Calculations on a substitutional Ta impurity at the Ba site (TaBa) in EuGe2-type BaSi2 (5.56% Ta-doped) with WC yield a DOS within ~0.4 eV of EF of 0.393 states/eV per atom.
Calculations on a neutral Mo vacancy (site 3 of 3) in a sheet of NbMo3S8 (36-atom cell) with PBEsol yield a DOS within ~0.4 eV of EF of 0.398 states/eV per atom.
With r2SCAN+SOC, we obtain for a substitutional Sb impurity at the As site (SbAs) in Al2 As1 P1 [#166] (12.5% Sb-doped) a DOS within ~0.4 eV of EF of 0.276 states/eV per atom.
Calculations on Ir1 Si3 U1 [#107] with OFR2 yield a DOS within ~0.4 eV of EF of 0.799 states/eV per atom, a spin polarization around the Fermi energy of 56.71 % and a largest local magnetic moment (spin contribution) of 2.234 μB.